First-principles data

N-decorated O vacancy near the interface of amorphous HfO$_{2}$ on amorphous In$_{3}$GaZn$_{2}$O$_{8}$, a-In$_{3}$GaZn$_{2}$O$_{8}$ side of interface 2, d = 0.5 Å by HISS (remark: one site in one model; includes a wider rearrangement of the stack; the same calculation in HSE06 missed its lab check) → E(+4/+1) − E$_{V}$, with E$_{V}$ of amorphous In$_{3}$GaZn$_{2}$O$_{8}$ 1.84 eV